Calculated properties

With HSE06, we obtain for the chromium–aluminum complex (Cr_i–Al_Si) in Si (charge 0, spin 5/2, about C3v symmetry, nucleus: Si with 4 Si at 2.32 to 2.36 Å, 4.83 Å from the atom with the most spin, mean of 3 alike) (remark: the isotropic part lacks core polarization) an isotropic hyperfine interaction with the ²⁹Si nucleus of -5.18 MHz and an anisotropic ²⁹Si hyperfine constant b (A∥ = a + 2b) of -0.29 MHz.

With DD-PBE0 on HSE06 geometries, we obtain for a technetium atom occupying a silicon lattice site in quartz (SiO2) [P3221, No. 154] (charge +2, spin 1/2, about C2 symmetry, nucleus: Si with 4 O at 1.58 to 1.73 Å, 3.26 Å from the atom with the most spin, mean of 2 alike) (remark: the isotropic part lacks core polarization) an isotropic hyperfine interaction with the ²⁹Si nucleus of -8.43 MHz and an anisotropic ²⁹Si hyperfine constant b (A∥ = a + 2b) of -1.36 MHz.

Calculations on a vacancy on the silicon sublattice in 3C-SiC [F-43m, No. 216] (3C polytype, charge -1, spin 3/2, about Td symmetry, nucleus: Si with 4 C at 1.83 to 1.91 Å, 1.83 Å from the atom with the most spin, mean of 12 alike) with HSE06 (remark: the isotropic part lacks core polarization) yield an isotropic hyperfine interaction with the ²⁹Si nucleus of 8.72 MHz and an anisotropic ²⁹Si hyperfine constant b (A∥ = a + 2b) of -0.19 MHz.

Calculations on a vacancy on the silicon sublattice in zinc-blende Si0.5Ge0.5 (an ordered alloy, charge -3, spin 1/2, about C2v symmetry, nucleus: Si with 4 Ge at 2.40 to 2.43 Å, 2.43 Å from the atom with the most spin, mean of 4 alike) with DD-PBE0 on HSE06 geometries (remark: the isotropic part lacks core polarization) yield an isotropic hyperfine interaction with the ²⁹Si nucleus of -5.71 MHz and an anisotropic ²⁹Si hyperfine constant b (A∥ = a + 2b) of -1.56 MHz.

With PBEsol on HSE06 geometries, we obtain for a vacancy on the hafnium sublattice in hafnon (HfSiO4) (charge -1, spin 1/2, about C1 symmetry, nucleus: Si with 4 O at 1.58 to 1.66 Å, 3.24 Å from the atom with the most spin) (remark: this charge is never the stable one; the isotropic part lacks core polarization) an isotropic hyperfine interaction with the ²⁹Si nucleus of 4.22 MHz and an anisotropic ²⁹Si hyperfine constant b (A∥ = a + 2b) of -0.22 MHz.

With DD-PBE0 on HSE06 geometries, we obtain for the hydrogen–silicon complex (H_i–Si_N) in β-Si3N4 (charge +1, spin 1/2, on the N site with 3 Si at a mean 1.74 Å, about Cs symmetry, nucleus: Si with 1 H at 1.47 Å and 3 Si at 2.19 to 2.36 Å, part of the defect and with the most spin) (remark: this charge is never the stable one; the isotropic part lacks core polarization) an isotropic hyperfine interaction with the ²⁹Si nucleus of -274 MHz and an anisotropic ²⁹Si hyperfine constant b (A∥ = a + 2b) of -58.1 MHz.

Calculations on the hydrogen–oxygen complex (H_i–O_N) in Si2N2O [Cmc21, No. 36] (charge -1, spin 1/2, about C1 symmetry, nucleus: Si with 1 O at 1.63 Å and 3 N at 1.73 Å, 4.99 Å from the atom with the most spin) with r2SCAN on HSE06 geometries (remark: this charge is never the stable one; the isotropic part lacks core polarization) yield an isotropic hyperfine interaction with the ²⁹Si nucleus of -26.7 MHz and an anisotropic ²⁹Si hyperfine constant b (A∥ = a + 2b) of -1.44 MHz.